Simulation summary

| Compound | Symmetry | System | Functional | Calculated direct band gap [eV] | observed |
|---|---|---|---|---|---|
| GaAlPSb | Pmc21, #26 | - | PBEsol | 0.206 | - |
| CsGaSe2 | C2/c | - | DD-r2SCANH | 4.405 | - |
| Sr2ZrPbO6 | P21/c | - | DD-PBE0 | 4.266 | - |
| K4HgP2 | R-3m, #166 | -0.5% (11-20) biaxial strain | r²SCAN | 1.388 | - |
| Bi2Se3 | P31c, #159 | - | PBEsol | 0.182 | Bi2Se3 (tetradymite type, R-3m): band gap 0.28 eV |
| Cu2CdSnSTe3 | Cm, #8 | - | HSE06 | 0.711 | - |
| C4H5NO4S | P-1, #2 | - | DD-RSH-CAM | 6.895 | - |
| Ag3AuO6 | P1 | - | HSE12 | 2.343 | - |